According to r²SCAN+rVV10, the reaction MoOF4 → MoOF3* + F* at a full inhibitor layer of (dimethylamino)trimethylsilane (bound by SiMe3(NMe2) + H* → SiC3H9* + C2H7N; 2.8 per nm²), less one molecule per cell, on amorphous SiO2 with 4.1 OH/nm² (1.45 nm² surface unit cell) (remark: an unconfirmed saddle; one patch of a glass that a learned potential made; the slab has a lower form) has a reacting Mo-O distance at the transition state of 2.15 Å, a reacting F-Si distance at the transition state of 1.93 Å, a reacting Mo-F distance at the transition state of 2.04 Å and a reacting O-Si distance at the transition state of 1.77 Å.

According to r²SCAN+rVV10, the reaction [CHO2]* + Mo(CO)6 → [CHO2]Mo(CO)5* + CO at a full inhibitor layer of HCOOH (bound by HCOOH + NH2* → CHO2* + NH3; 4.3 per nm²) on amorphous Si3N4 with 4.3 NH2 and 4.3 NH per nm² (1.16 nm² cell) (remark: an unconfirmed saddle; one patch of a glass that a learned potential made; the slab has a lower form) has a reacting Mo-O distance at the transition state of 2.72 Å and a reacting Mo-C distance at the transition state of 2.81 Å.

According to r²SCAN+rVV10, the reaction [C5H9O2]* + MoO2Cl2 → Cl* + [C5H9O2]MoO2Cl* at a full inhibitor layer of pivalic acid (bound by tBuCOOH + OH* → C5H9O2* + H2O; 3.6 per nm²) on amorphous Al2O3 with 7.2 OH/nm² (1.11 nm² surface unit cell) (remark: an unconfirmed saddle; one patch of a glass that a learned potential made; the slab has a lower form) has a reacting Mo-O distance at the transition state of 3.44 Å, a reacting Cl-Al distance at the transition state of 3.22 Å, a reacting Mo-Cl distance at the transition state of 2.26 Å and a reacting O-Al distance at the transition state of 1.86 Å.

According to r²SCAN+rVV10, the reaction MoCl5 → MoCl4* + Cl* at a full inhibitor layer of acetic acid (bound by AcOH + OH* → C2H3O2* + H2O; 3.9 per nm²), less one molecule per cell, on amorphous Ta2O5 with 4.7 OH per nm² (1.27 nm² cell) (remark: one patch of a glass that a learned potential made; the slab has a lower form) has a reacting Mo-O distance at the transition state of 2.64 Å, a reacting Cl-Ta distance at the transition state of 2.79 Å, a reacting Mo-Cl distance at the transition state of 2.38 Å and a reacting O-Ta distance at the transition state of 2.09 Å.